{"compound": "BaCaFeN2", "space_group": "C2/m", "method": "r²SCAN", "energy of formation [eV/atom]": -0.76}
{"compound": "Cu3Sr2BaP3", "space_group": "#189", "method": "r²SCAN+rVV10", "energy of formation [eV/atom]": -0.92}
{"compound": "CuGdBaTe3", "space_group": "#63", "method": "r²SCAN", "energy of formation [eV/atom]": -1.47}
{"compound": "TaYCa2O6", "space_group": "#148", "method": "HSE", "energy of formation [eV/atom]": -3.27}
{"compound": "Ni2TeO6", "space_group": "P42/mnm", "method": "r²SCAN+U", "energy of formation [eV/atom]": -1.04}
{"compound": "CoFe3MgY", "space_group": "#160", "method": "r²SCAN", "energy of formation [eV/atom]": 0.01}
{"compound": "Au3Sb", "space_group": "#221", "method": "r²SCAN", "energy of formation [eV/atom]": 0.12}
{"compound": "Ni3SnP2", "space_group": "Cmc21", "method": "r²SCAN", "energy of formation [eV/atom]": -0.40}
{"compound": "Bi2Mn2Ba2O", "space_group": "#194", "method": "r²SCAN+rVV10", "energy of formation [eV/atom]": -1.27}
{"compound": "MgTeS3O12", "space_group": "#146", "method": "r²SCAN", "energy of formation [eV/atom]": -1.51}
{"compound": "Mn2NBr", "space_group": "I-42d", "method": "r²SCAN", "energy of formation [eV/atom]": -0.67}
{"compound": "LaSr2AsO6", "space_group": "#225", "method": "r²SCANh", "energy of formation [eV/atom]": -2.71}